In2Al5GaTeSe3S4 (space group #8) by DFT (LDA) (remark: doubtful: it includes the strain energy of another functional's geometry) -> alloy formation enthalpy from the Cm parent compounds In2Al5GaTe4S4 and In2Al5GaSe4S4 0.307 meV atom⁻¹
In2Al5GaTe2Se2S4 (space group #8) by r²SCAN+D4 (remark: doubtful: it includes the strain energy of another functional's geometry) -> alloy formation enthalpy from the Cm parent compounds In2Al5GaTe4S4 and In2Al5GaSe4S4 0.051 meV atom⁻¹